DFT results

When Al(CH2CHCH2)(CH3) on the mixed aluminum/cobalt-terminated CoAl (110) surface is calculated with rev-vdW-DF2, the minimum adsorbate–surface Al–Co distance is 2.27 Å, the shortest Al-Al bond length at the adsorbate/surface interface is 2.80 Å, the minimum adsorbate–surface C–Co distance is 2.06 Å, the longest Al–C bond in the adsorbed species is 2.46 Å and the maximum C-C bond length within the adsorbate is 1.49 Å. We ran rev-vdW-DF2 on AlHMe2 adsorbed on bare Co(0001) (coverage 1.19 per nm², reacted: split into AlCH3 (on Co), H (on Co) and CH3 (on Co), 1 Al-H and 1 Al-C bonds opened) and found that its shortest Al-Co bond length between adsorbate and surface is 2.40 Å. When AlMeCl2 adsorbed on bare CoSi2(111), ending in a Si-Co-Si trilayer (molecular adsorbate, areal density 0.91 nm⁻²) is calculated with rev-vdW-DF2 (remark: at best metastable, as a reacted form is lower in r2SCAN+rVV10), the shortest Al-Co bond length between adsorbate and surface is 2.42 Å.